Calculated properties

| Crystal | Symmetry | System | Theory | Remark | Result |
|---|---|---|---|---|---|
| FeLiP | P4/nmm, tetragonal | point defect As_P, 1 in every 8 substituted | DFT-PBEsol | - | D(E) averaged from about 0.4 eV below to about 0.4 eV above EF 0.531 states/eV per atom |
| Ge3Si2C | Cm | - | DFT-PBEsol | - | D(E) averaged from about 0.4 eV below to about 0.4 eV above EF 0.104 states/eV per atom |
| L12 Au₃Pt | - | - | DFT-PBE | doubtful | D(E) averaged from about 0.4 eV below to about 0.4 eV above EF 0.460 states/eV per atom |
| TaNb₂TiO₈ | Pm, monoclinic | - | WC | - | D(E) averaged from about 0.4 eV below to about 0.4 eV above EF 0.493 states/eV per atom |
| TaWS2Se2 | P3m1 | P substituting for S (next to 3 Ta), 25% P | optB86b-vdW | - | D(E) averaged from about 0.4 eV below to about 0.4 eV above EF 0.365 states/eV per atom |
| LiYGa4 | P-6m2 | Hf substituting for Y, 25% Hf | DFT (r2SCAN) | doubtful | D(E) averaged from about 0.4 eV below to about 0.4 eV above EF 0.208 states/eV per atom |
| Ni2Cu3 | R-3m | Pt substituting for Ni, 12.5% Pt | DFT (LDA) | - | D(E) averaged from about 0.4 eV below to about 0.4 eV above EF 0.784 states/eV per atom |
| Ti₃Zr₂HfN₆ | P3m1, trigonal | point defect O_N (site 2 of 6), 16.7% O substitution | PW91 | - | D(E) averaged from about 0.4 eV below to about 0.4 eV above EF 0.405 states/eV per atom |
| ordered Hf₀.₇₅Ti₀.₂₅C | Pmmm, orthorhombic | point defect Mo_Ti, 1 in every 4 substituted | DFT-PBEsol | - | D(E) averaged from about 0.4 eV below to about 0.4 eV above EF 0.219 states/eV per atom |
| NbV | Pm-3m | - | DFT-PBE | - | D(E) averaged from about 0.4 eV below to about 0.4 eV above EF 1.614 states/eV per atom; maximum phonon frequency at Γ (simulation cell) 235.2 1/cm; ħω_p (directional average) 8.454 eV; (ρλ)_avg over directions 3.597 10⁻¹⁶ Ω m² |
| InH₂F | P4/mmm, tetragonal | - | optB88-vdW | - | D(E) averaged from about 0.4 eV below to about 0.4 eV above EF 0.053 states/eV per atom |
| C14 HfAl2 | P63/mmc | - | DFT (r2SCAN) | doubtful: the average over energy may be far from the value at the Fermi level itself, and can even change the other way | D(E) averaged from about 0.4 eV below to about 0.4 eV above EF 0.314 states/eV per atom |